First-principles data

Cu₂CdSnTe₂S₂ [Fmm2] by PBEsol → aggregate shear-wave velocity VS 1.910 km s⁻¹, elastic-constant Debye temperature TD 219.1 K
strontium scandate [Fd3̄m] by PBEsol (remark: without LO-TO splitting) → ω_max(Γ) 627 cm^-1
IrPdCuAl [F4̄3m] by r²SCAN → lowest zone-center optical phonon frequency (negative if imaginary) 157.7 cm^-1
Ba₂SrSiO₅ [I4/mcm] by r²SCAN → mean clamped-ion dielectric constant 3.465, long-wavelength index of refraction (isotropic average) 1.861, birefringence (ne − no) -0.029
rhombohedral BiAlO₃ [R3c] by r²SCAN+D3(BJ) → mean clamped-ion dielectric constant 5.496, long-wavelength index of refraction (isotropic average) 2.344, birefringence (ne − no) -0.059
LiMgTlF₄ [I4mm] by SevenNet-l3i5 (machine-learned potential) → C11 80.19 GPa, C12 20.38 GPa, C13 19.44 GPa, C33 55.25 GPa, C44 -8.96 GPa
PtRhCu10 [C2/m] by PBEsol+DMFT → maximum PM-phase persistent d-shell moment 0.098 μB, largest instantaneous d-shell magnetic moment 1.092 μB, quasiparticle mass enhancement 1.056
TaRuCo [P6₃/mmc], -3% [0001] uniaxial strain by HSE06 (remark: without LO-TO splitting) → ω_max(Γ) 317 cm^-1